Simulation summary

the study of a defect (r²SCAN, against HSE06's band edges, with one trapped carrier's self-interaction removed) predicts that mercury replacing aluminum (Hg_Al) in cubic AlN [Fm-3m, #225] has a defect formation energy E_f (E_F at midgap, most favorable chemical potentials) of 7.09 eV.
r²SCAN+rVV10 gives tetragonal Cs2GaF5 [P4/mmm, #123] a self-trapped hole (STH) level above E_v of 4.10 eV and a self-trapped hole (STH) binding energy of 1.591 eV.
an optimally tuned hybrid (PBE-based) predicts that K2Ga4O7 [P-31m] has a SR exact-exchange weight from optimal tuning of 28.9 % and a spread Ω of the Wannier function used in the optimal tuning of 1.10 Å².
HSE06 gives monoclinic SmHfF7 [P21, #4] (remark: 4f levels left out) a calculated energy gap of 9.3 eV.